| Formula | Symmetry | System | Method | Remark | Formation enthalpy [eV per atom] |
|---|---|---|---|---|---|
| CoPd | P-6m2, #187 | - | PBEsol | - | 0.1 |
| ordered Ta0.5Nb0.5N | Imm2, #44 | - | SCAN | - | -1.3 |
| α-Bi2Pd | C2/m, #12 | starting from the C2/m structure | LDA | doubtful: it includes the strain energy of another functional's geometry | -0.3 |
| Cd3CS | Pmmm, #47 | - | SevenNet-l3i5 (machine-learned potential) | - | 0.4 |
| La2ScAlO6 | C2/m, #12 | - | PBEsol | doubtful: it includes the strain energy of another functional's geometry | -3.6 |
| In5GaTe2Se4 | P3m1, #156 | - | PBE+D3(BJ) | - | -0.4 |
| LiLaPbP2 | Pmmm, #47 | - | PBE | - | -0.7 |
| HfWO5 | Pm | - | PBE | doubtful: it includes the strain energy of another functional's geometry | -2.6 |
| GaAl5P3As3 | P3m1 | - | PBEsol+D3(BJ) | - | -0.4 |
| Al3Ti2N3O4 | I-4m2, #119 | - | LDA | - | -1.7 |
| InGaAlSb3 | P3m1 | - | AM05 | - | -0.1 |
| In5BN6 | Pmm2 | - | PBE | - | 0.2 |